## CaMg5P4 in P-3m1, +2.4% biaxial strain in the (0001) plane, other dimensions held
PBEsol+D3 results
calculated bandgap: 0.96 eV

## Sc2S2Se in Immm, +2% uniaxial strain along [001]
LDA results
calculated bandgap: 0.87 eV

## AgCuZnSnTe4 in I-4, on the lattice of AgCuZnGeTe4
HISS results
calculated bandgap: 0.74 eV

## Ge5Si7 in P3m1, on the lattice of Sn5Si7
HISS results
calculated bandgap: 0.68 eV

## Y3H3I2ClBr3 in Cm, on the lattice of Ac3H3I2ClBr3
rVV10 results
calculated bandgap: 3.00 eV

## Mg2GeSe4 in Fd-3m, at 4.5 GPa
r2SCAN+D3(BJ)-ATM results
calculated bandgap: 0.00 eV
experimental value: Mg2GeSe4 (orthorhombic, Pnma) at ambient pressure: band gap = 2.02 eV (single crystal)

## PbCdSe2 in R-3m, -1% uniaxial strain along [0001]
r2SCANh results
calculated bandgap: 1.11 eV

## WSe3 in Im-3, -2% biaxial strain in the (001) plane
HSE06 results
calculated bandgap: 0.00 eV

## Cu2In in P4/nmm
PBEsol+SOC results
calculated bandgap: 0.00 eV

## ordered Mg0.75Zn0.25Te in P-43m
HSE06 results
calculated bandgap: 2.76 eV

## Ag2HgSnSTe3 in Cm, at 4 GPa
CAM-B3LYP+SOC results
calculated bandgap: 2.71 eV

## K2PdO3 in C2/m
HSE06 results
calculated bandgap: 2.18 eV

## NbCo5 in Cmmm, on the lattice of NbIr5
LDA results
calculated bandgap: 0.00 eV

## HfTiSi in P4/nmm, +2.4% uniaxial strain along [110], other dimensions held
PBEsol results
calculated bandgap: 0.00 eV

## Hf2VCN2 in Cm
HSE06 results
calculated bandgap: 0.00 eV

## TiNbSe4 in P2/m, +1% biaxial strain in the (001) plane
HSE06+D3(BJ) results
calculated bandgap: 0.00 eV

## KClF in I4/mmm
PBEsol+D3(BJ) results
calculated bandgap: 2.63 eV

## CClN in Pmmn
HISS results
calculated bandgap: 8.18 eV

## LiSrCuF6 in P312, +2.25% uniaxial strain along [1-100], other dimensions held
PBEsol results
calculated bandgap: 1.09 eV

## LiAl2NbO6 in R3
DD-r2SCANH results
calculated bandgap: 6.28 eV

## ScGe2GaSeS4 in Cm, on the lattice of ScGe2SbSeS4
M05 results
calculated bandgap: 1.36 eV

## Ca4Sc6O13 in I-43m
HSE06 results
calculated bandgap: 5.18 eV

## BaAlGaTe4 in P-42m
HSE06 results
calculated bandgap: 1.73 eV

## B2 CoGa in Pm-3m
N12-SX results
calculated bandgap: 0.00 eV

## Hf2V2C3 in I4/mmm
HSE06 results
calculated bandgap: 0.00 eV

## La2TeSeH2 in P-6m2
PBEsol results
calculated bandgap: 1.57 eV

## RuGa2 in Fddd, +0.75% biaxial strain in the (001) plane
r2SCAN results
calculated bandgap: 0.32 eV
experimental value: unstrained RuGa2 (Fddd): optical gap = 0.85 eV (298 K)

## Be2CdZn3Te6 in P3m1, +1.5% shear strain between [1-100] and [11-20]
HSE06 results
calculated bandgap: 2.15 eV

## K2Li2SnTe4 in Fmm2, +1.2% biaxial strain in the (001) plane
HSE06 results
calculated bandgap: 1.80 eV

## Ag10InSn in C2/m, +1.5% biaxial strain in the (001) plane
HSE06 results
calculated bandgap: 0.00 eV

## ScNi3B2 in P6/mmm
HSE06 results
calculated bandgap: 0.00 eV

## Zr2RuIn in P4/mmm, on the lattice of Zr2FeIn
optB86b-vdW results
calculated bandgap: 0.00 eV